GGA-PBEsol run on intermetallic MnFe₃Ni₄ (P2/m, No. 10), neutral Mn_Ni (next to 8 Fe and 4 Ni), vs. pure elements, 32 atoms/cell (remark: doubtful) finished: energy of formation = 0.12 eV
r²SCAN run on Sc₂InN₃ (scandium indium nitride) (P4/mmm, No. 123), neutral V_Sc (site 2 of 3), vs. pure elements, 48 atoms/cell finished: energy of formation = 9.92 eV
HSE run on intermetallic Rh₂Cd₅ (Pbam, No. 55), neutral V_Rh, 28-site supercell, μ_Rh at the Rh-rich limit (remark: doubtful: it includes the strain energy of another functional's geometry) finished: energy of formation = 1.18 eV
rVV10 run on W3MoS7Se (Pm), neutral W-on-S antisite (site 5 of 7), 24-atom cell, from the pure elements finished: energy of formation = 6.28 eV
DFT-LDA run on intermetallic IrGa₂ (P6̄2m, No. 189), neutral V_Ga (12-fold site), 27-site supercell, μ_Ga at the Ga-rich limit (remark: doubtful: it includes the strain energy of another functional's geometry) finished: energy of formation = 1.64 eV
r²SCAN run on Ti3Mo2Co (P4/mmm), neutral Ti vacancy (14-fold site), 24-atom cell, from the pure elements finished: energy of formation = 3.60 eV
HSE run on Pd3Zn2O8 (C2/m), neutral Zn-on-Pd antisite (site 1 of 2), 26-atom cell, from the pure elements (remark: doubtful: it includes the strain energy of another functional's geometry) finished: energy of formation = 0.92 eV
r²SCAN run on Na₂Ti₆O₁₃ (disodium hexatitanate) (C2/m, No. 12), neutral Ti_Na, vs. pure elements, 42 atoms/cell finished: energy of formation = 1.49 eV
BEEF-vdW run on In₇GaAsSb₇ (P1, No. 1), neutral V_In (site 1 of 7), vs. pure elements, 48 atoms/cell (remark: doubtful: it includes the strain energy of another functional's geometry) finished: energy of formation = 1.11 eV
DFT-LDA run on Cr₂Ir₃B₅ (chromium iridium boride) (Imm2, No. 44), neutral Ir_Cr, vs. pure elements, 50 atoms/cell (remark: doubtful: it includes the strain energy of another functional's geometry) finished: energy of formation = 0.41 eV
MACE-MPA-0 (machine-learned potential) run on CoGeTe (Pbca, No. 61), neutral V_Te, vs. pure elements, 24 atoms/cell finished: energy of formation = 2.18 eV
rMS-RPBEl run on ZrRuSi (zirconium ruthenium silicide) (Cc, No. 9), neutral Ru_Si (next to 6 Ru and 3 Zr), vs. pure elements, 36 atoms/cell (remark: doubtful: it includes the strain energy of another functional's geometry) finished: energy of formation = 2.22 eV
r²SCAN run on RuAgBi2O6 (R3), neutral Cu interstitial, 30-atom cell, from the pure elements finished: energy of formation = 0.87 eV
r2SCAN+rVV10+SOC run on HfTaS2Se2 (P3m1), neutral S-on-Se antisite (next to 3 Hf), 24-atom cell, from the pure elements (remark: doubtful: it includes the strain energy of another functional's geometry) finished: energy of formation = -0.59 eV
GGA-PBEsol run on Sr₂InAs₂ (strontium indium arsenide) (Cc, No. 9), neutral As_In, vs. pure elements, 30 atoms/cell finished: energy of formation = 0.22 eV
GGA-PBEsol run on intermetallic YScPt₄Al₂ (P6̄m2, No. 187), neutral V_Al, vs. pure elements, 32 atoms/cell (remark: doubtful) finished: energy of formation = 3.03 eV